CuPt$_6$Co$_5$, (010) thin film, ~11 Å thick ({110} of the parent tetragonal lattice), outermost Co replaced by Fe | DFT (PBEsol) | net magnetic moment μ: 1.2 μB per atom
Zr8CO3 [C2/m], neutral C interstitial, 36-atom cell, from the pure elements | r2SCAN+SOC (remark: doubtful: it includes the strain energy of another functional's geometry) | energy of formation: -1.7 eV
Cu$_6$Sr$_2$As$_5$ (101) [I4/mmm, tetragonal], 8.2 Å slab | rev-vdW-DF2 (remark: doubtful: the cells may differ in a second way, such as a distortion that only some of them made, so their differences needn't come from the stated change) | vacuum work function: 4.6 eV
Zn$_5$Mg$_2$O$_7$ [Imm2, orthorhombic], mercury substituting for zinc (HgZn) (site 1 of 3), 1/10 substitution | DFT (r2SCAN) | calculated largest gap near E$_F$: 1.112 eV | calculated energy gap between occupied and unoccupied states: 1.112 eV
Ca2Pd3Bi [R-3m] | r2SCAN+SOC | density of states N(E) averaged over approximately E$_F$ ± 0.4 eV: 0.439 states/eV per atom
orthorhombic ZnSnN2 [Pna21] | AM05 (remark: doubtful: it includes the strain energy of another functional's geometry) | enthalpy of formation: -0.1 eV per atom
Ga$_4$InMgO$_8$ [F$\bar{4}$3m, cubic] | DFT (PBEsol) | density of states N(E) averaged over approximately E$_F$ ± 0.4 eV: 0.091 states/eV per atom | mixing enthalpy with respect to F$\bar{4}$3m MgGa$_5$O$_8$ and F$\bar{4}$3m MgIn$_5$O$_8$: -2.375 meV/atom
NaCl-type MnN, niobium substituting for manganese (NbMn), 1/16 substitution | DFT (r2SCAN) (remark: not the ground state) | unit cell dimension a: 4.218 Å | average distance from the dopant site to its 6 nearest neighbors: 2.172 Å | ΔV$_{atom}$/V$_{atom}$: 1.581 %
In2Al2AsSb3 [P1], neutral Sb-on-As antisite, 32-atom cell, from the pure elements | hybrid DFT (HSE06) | energy of formation: 0.3 eV
Ir$_3$V (311) [Pm$\bar{3}$m, cubic], 4.6 Å slab | DFT-LDA (remark: doubtful: it includes the strain energy of another functional's geometry) | surface formation energy: 3.8 J/m^2
Cu$_2$Pt$_3$Co [Pmm2, orthorhombic] | hybrid DFT (HSE06) (remark: doubtful: it includes the strain energy of another functional's geometry) | enthalpy of formation: -0.2 eV per atom
Zn$_4$MgSe$_4$Te (010) [Imm2, orthorhombic], 4.1 Å slab | hybrid DFT (HSE06) | surface formation energy: 0.3 J/m^2